Simulation summary

Compound & System & Functional & Remark & Isotropic ⁵⁷Fe hyperfine coupling a [MHz] & Axial ⁵⁷Fe hyperfine coupling b (A∥ = a + 2b) [MHz] \\
\hline
β-gallium oxide & defect pair of S replacing O and Fe replacing Ga, charge +2, spin 5/2, on the O site with 3 Ga at a mean 1.91 Å and the Ga site with 6 O at a mean 2.00 Å, about C1 symmetry, nucleus: Fe with 5 O at 1.94 to 2.10 Å and 1 S at 2.63 Å, part of the defect and with the most spin & HSE06 & transition-metal guests' couplings missed their lab check; the orbital term is left out, and may be large & -19.5 & -0.14 \\